First-principles data

- HCOOH* dissociating to CHOH* + O* on Ru(0001) at 1.3 chd/nm², 1.59 nm² cell, chd: 1,3-cyclohexadiene: harmonic transition-state theory on r²SCAN+rVV10//rev-vdW-DF2 (remark: the same calculation in rev-vdW-DF2 missed its lab check on clean surfaces' barriers; an adsorbed state may be short-lived; the search may have missed a lower arrangement of the layer) common logarithm of the rate constant of the back reaction in s⁻¹ per site, at 300 °C and unit coverages 0.1
- *NH3 + *F → *NH2 + *HF on Rh(100): harmonic transition-state theory on RPBE//rev-vdW-DF2 common logarithm of the rate constant of the back reaction in s⁻¹ per site, at 300 °C and unit coverages 7.4